Calculated properties

formula  space group  case  theory  result
tetragonal Rh<sub>2</sub>CaSi<sub>2</sub>  I4/mmm, #139  -  SevenNet-0 (machine-learned potential)  energy of formation -0.98 eV per atom
rhombohedral Ga<sub>5</sub>Sr<sub>6</sub>N  R-3c, #167  Fe-on-Ga substitution (3-fold site), substitution level 1/10  PBEsol  density of states within about 0.4 eV of the Fermi level 0.556 states/eV per atom; spin polarisation near the Fermi level -28.50 %; net spin moment of the cell 2.191 μB; largest spin moment on one atom 2.654 μB
RhTi  -  (001)-oriented film, ca. 8 Å thick  PBEsol  density of states within about 0.2 eV of the Fermi level 0.847 states/eV per atom
orthorhombic HgAg<sub>2</sub>GeS<sub>2</sub>Se<sub>2</sub>  Fmm2, #42  (110) surface plane, 8.6 Å slab  optPBE-vdW  electron affinity 5.22 eV